Calculated properties

α-cristobalite SiO2(101) surface with 4.9 single silanol groups per nm², C atom (in a molecule with no bond to the surface; bonded to 2 O and C) of intact adsorbed CF3COOH, areal coverage of 0.61 per square nanometer by r2SCAN ΔSCF on r2SCAN+rVV10 geometries (remark: not checked against measurements) => initial-state C 1s binding energy shift with respect to C bound to 2 O and another C in gaseous CF3COOH 0.48 eV
bare Mo(110) slab, C atom (bonded to 3 H and N; 5.1 Å above the adsorbate-free surface's top heavy atom; one of 4 alike) of intact adsorbed Sn(NMe2)4, areal coverage of 0.89 per square nanometer by r2SCAN ΔSCF on r2SCAN+rVV10 geometries (remark: not checked against measurements; at best metastable, as a reacted form is lower) => initial-state ΔBE of C 1s (reference: C bonded to 3 H and N in Sn(NMe2)4 vapor, work function of the adsorbate-free surface added) 0.81 eV
Ru(0001) with 1 ML of H in fcc sites, C atom (bonded to 3 H and N; one of 2 alike) of intact adsorbed 1,3-dimethylimidazol-2-ylidene, areal coverage of 0.99 per square nanometer by r2SCAN ΔSCF on r2SCAN+rVV10 geometries (remark: not checked against measurements; at best metastable, as a reacted form is lower) => initial-state part of the C 1s shift (relative to C bonded to 3 H and N in gaseous IMe, after adding the adsorbate-free surface's work function) 1.49 eV
O-terminated TiN(111) (1 ML of O on the sites of the next N layer, with H on one third of the O atoms), C atom (bonded to 3 H and O; one of 4 alike) of intact adsorbed Hf(OMe)4, areal coverage of 1.08 per square nanometer by r2SCAN ΔSCF on r2SCAN+rVV10 geometries (remark: not checked against measurements; an idealized termination) => initial-state part of the C 1s shift (relative to C bonded to 3 H and O in gaseous Hf(OMe)4, after adding the adsorbate-free surface's work function) 0.35 eV
bare Ir(111) slab, C atom (bonded to 3 H and N; one of 10 alike) of intact adsorbed Ta(NMe2)5, areal coverage of 0.98 per square nanometer by r2SCAN ΔSCF on r2SCAN+rVV10 geometries (remark: not checked against measurements; partly dissociated, with a bond stretched by over 18%) => initial-state part of the C 1s shift (relative to C bonded to 3 H and N in gaseous Ta(NMe2)5, after adding the adsorbate-free surface's work function) 2.06 eV